DFT results

compound; symmetry; case; method; electron work function [eV]
tetragonal BaLa2Zn3 (110); P4/mmm, tetragonal; 5.3-Å-thick slab; HSE06; 2.76